Computed values

Calculations on ordered Mg0.5Zn0.5Se (No. 62) with r2SCAN+rVV10 shifted to the HSE06 gap yield a refractive index at long wavelengths of 2.13, an electronic permittivity of 4.55, a refractive index at 589 nm of 2.23, a birefringence at long wavelengths of 0.073, a birefringence at 589 nm of 0.086 and a Abbe number of 15.
With r2SCAN shifted to the HSE06 gap, we obtain for Li2HfSe3 (No. 12) a refractive index at long wavelengths of 2.69, an electronic permittivity of 7.22, a refractive index at 589 nm of 3.00, a birefringence at long wavelengths of 0.161, a birefringence at 589 nm of 0.282 and an onset of direct absorption at 1 per μm of 2.69 eV.
With r2SCAN shifted to the HSE06 gap, we obtain for Li7CoN4 (P42/nmc) a refractive index at long wavelengths of 2.62, an electronic permittivity of 6.86, a refractive index at 589 nm of 3.92, a birefringence at long wavelengths of 0.268, a birefringence at 589 nm of 1.452 and an onset of direct absorption at 1 per μm of 2.00 eV.
Calculations on CeAg2UO2Te2 (No. 99) with r2SCAN shifted to the HSE06 gap yield a refractive index at long wavelengths of 3.22, an electronic permittivity of 10.4, a refractive index at 589 nm of 2.75, a birefringence at long wavelengths of 0.313, a birefringence at 589 nm of 0.244 and an onset of direct absorption at 1 per μm of 0.96 eV.
With r2SCAN+rVV10 shifted to the HSE06 gap, we obtain for cattiite (Mg3(PO4)2·22H2O) a refractive index at long wavelengths of 1.47, an electronic permittivity of 2.16, a refractive index at 589 nm of 1.48, a birefringence at long wavelengths of 0.017, a birefringence at 589 nm of 0.017 and a Abbe number of 86. Measurements on it find a refractive index of 1.461 (at 589 nm, least principal value).
Calculations on Ba3NbAs3O (Pnma) with r2SCAN+rVV10 shifted to the HSE06 gap yield a refractive index at long wavelengths of 2.76, an electronic permittivity of 7.63, a refractive index at 589 nm of 3.59, a birefringence at long wavelengths of 0.413, a birefringence at 589 nm of 0.952 and an onset of direct absorption at 1 per μm of 1.78 eV.
Calculations on Rb3Tm(BO3)2 (P-3m1) with r2SCAN shifted to the HSE06 gap yield a refractive index at long wavelengths of 1.65, an electronic permittivity of 2.71, a refractive index at 589 nm of 1.66, a birefringence at long wavelengths of 0.041, a birefringence at 589 nm of 0.043 and a Abbe number of 60.
Calculations on C4H9NO2S (No. 2) with r2SCAN+rVV10 shifted to the HSE06 gap yield a refractive index at long wavelengths of 1.68, an electronic permittivity of 2.83, a refractive index at 589 nm of 1.70, a birefringence at long wavelengths of 0.136, a birefringence at 589 nm of 0.145 and a Abbe number of 51.